Q: What does optB86b-vdW on r²SCAN geometries give for Zn migration by the interstitial mechanism in RuSi (Pm-3m) (remark: not checked against measurements)?
A: The migration barrier in all three dimensions is 0.78 eV and the highest saddle-point energy along the Zn diffusion path relative to bulk Zn is 6.93 eV.

Task: estimate the RPBE result for diffusion of the pair of substitutional Si and a vacancy on Al sites along the Σ5 (210)[001] symmetric tilt grain boundary in L12 Al3Sc (remark: not checked against measurements).
Answer: Em along [001] 1.02 eV, Em along [1-20] 1.02 eV, excess migration barrier over bulk for the easiest direction 0.03 eV and migration barrier in the easiest direction minus the bulk's, plus the segregation energy -1.14 eV